{"compound": "La-In-Bi compound La2In3Bi3", "space_group": "Pmmm, No. 47", "method": "r²SCAN+rVV10", "volume-normalised absorption cross-section of a small spherical particle in water over 400–700 nm [μm²/μm³]": 16, "volume-normalised absorption cross-section of a small spherical particle in water over 700–1350 nm [μm²/μm³]": 3.0}
{"compound": "SrCaPd", "space_group": "Pnma", "method": "r2SCAN meta-GGA", "volume-normalised absorption cross-section of a small spherical particle in water over 400–700 nm [μm²/μm³]": 36, "volume-normalised absorption cross-section of a small spherical particle in water over 700–1350 nm [μm²/μm³]": 6.7}
{"compound": "Y2Pt3ZnSn4", "space_group": "P-4m2", "method": "r2SCAN meta-GGA", "volume-normalised absorption cross-section of a small spherical particle in water over 400–700 nm [μm²/μm³]": 15, "volume-normalised absorption cross-section of a small spherical particle in water over 700–1350 nm [μm²/μm³]": 7.8}
{"compound": "Nb5PdPt4", "space_group": "P4/mmm", "method": "r2SCAN meta-GGA", "volume-normalised absorption cross-section of a small spherical particle in water over 400–700 nm [μm²/μm³]": 13, "volume-normalised absorption cross-section of a small spherical particle in water over 700–1350 nm [μm²/μm³]": 4.0}
{"compound": "Mn-V-Sn compound Mn2VSn", "space_group": "Fm-3m, No. 225", "method": "r2SCAN meta-GGA", "volume-normalised absorption cross-section of a small spherical particle in water over 400–700 nm [μm²/μm³]": 11, "volume-normalised absorption cross-section of a small spherical particle in water over 700–1350 nm [μm²/μm³]": 3.0}
{"compound": "Zn13Al16", "space_group": "I-43m", "method": "r2SCAN meta-GGA", "volume-normalised absorption cross-section of a small spherical particle in water over 400–700 nm [μm²/μm³]": 2.9, "volume-normalised absorption cross-section of a small spherical particle in water over 700–1350 nm [μm²/μm³]": 0.88}
{"compound": "NbMoSi", "space_group": "P-62m", "method": "r2SCAN meta-GGA", "volume-normalised absorption cross-section of a small spherical particle in water over 400–700 nm [μm²/μm³]": 8.2, "volume-normalised absorption cross-section of a small spherical particle in water over 700–1350 nm [μm²/μm³]": 3.0}
{"compound": "ZrCu6Ga6", "space_group": "Immm", "method": "r2SCAN meta-GGA", "volume-normalised absorption cross-section of a small spherical particle in water over 400–700 nm [μm²/μm³]": 11, "volume-normalised absorption cross-section of a small spherical particle in water over 700–1350 nm [μm²/μm³]": 4.7}
{"compound": "Ba-Pd-Au-Sn compound BaPdAuSn2", "space_group": "P4/nmm, No. 129", "method": "r2SCAN meta-GGA", "volume-normalised absorption cross-section of a small spherical particle in water over 400–700 nm [μm²/μm³]": 30, "volume-normalised absorption cross-section of a small spherical particle in water over 700–1350 nm [μm²/μm³]": 5.6}
{"compound": "Tm-Ag-Sn compound TmAgSn", "space_group": "P63mc, No. 186", "method": "r2SCAN meta-GGA", "volume-normalised absorption cross-section of a small spherical particle in water over 400–700 nm [μm²/μm³]": 12, "volume-normalised absorption cross-section of a small spherical particle in water over 700–1350 nm [μm²/μm³]": 2.7}
{"compound": "calcium zinc silicide (Ca3Zn4Si4)", "space_group": "Immm, No. 71", "method": "r2SCAN meta-GGA", "volume-normalised absorption cross-section of a small spherical particle in water over 400–700 nm [μm²/μm³]": 9.7, "volume-normalised absorption cross-section of a small spherical particle in water over 700–1350 nm [μm²/μm³]": 8.2}
{"compound": "La-Cu-Sn compound LaCuSn2", "space_group": "Cmcm, No. 63", "method": "r2SCAN meta-GGA", "volume-normalised absorption cross-section of a small spherical particle in water over 400–700 nm [μm²/μm³]": 15, "volume-normalised absorption cross-section of a small spherical particle in water over 700–1350 nm [μm²/μm³]": 4.8}
{"compound": "InGaSn5", "space_group": "P4/mmm", "method": "r2SCAN meta-GGA", "volume-normalised absorption cross-section of a small spherical particle in water over 400–700 nm [μm²/μm³]": 4.8, "volume-normalised absorption cross-section of a small spherical particle in water over 700–1350 nm [μm²/μm³]": 1.4}
{"compound": "Ba2AuSi2", "space_group": "C2/m", "method": "r2SCAN meta-GGA", "volume-normalised absorption cross-section of a small spherical particle in water over 400–700 nm [μm²/μm³]": 16, "volume-normalised absorption cross-section of a small spherical particle in water over 700–1350 nm [μm²/μm³]": 5.9}
{"compound": "Ca-Au-Ga-Al compound CaAu2GaAl", "space_group": "P4/nmm, No. 129", "method": "r2SCAN meta-GGA", "volume-normalised absorption cross-section of a small spherical particle in water over 400–700 nm [μm²/μm³]": 23, "volume-normalised absorption cross-section of a small spherical particle in water over 700–1350 nm [μm²/μm³]": 3.5}
{"compound": "AgIn3Sn2Se8", "space_group": "R3m", "method": "r²SCAN+rVV10", "volume-normalised absorption cross-section of a small spherical particle in water over 400–700 nm [μm²/μm³]": 6.6, "volume-normalised absorption cross-section of a small spherical particle in water over 700–1350 nm [μm²/μm³]": 3.4}